When a two-dimensional structure of HfSnSeS3 (εyy = +1.6%, other strain components zero, y in-plane and ⊥ shortest lattice vector) is calculated with PBE, the electron affinity (EA) is 6.2 eV.

When a two-dimensional structure of SiF4 is calculated with LDA, the electron affinity (EA) is 3.8 eV.

We ran r2SCAN on a sheet of In2TeSe (remark: doubtful) and found that its electron affinity (EA) is 4.1 eV.

When a two-dimensional structure of WSeTe is calculated with r2SCAN+rVV10 (remark: doubtful), the electron affinity (EA) is 3.9 eV.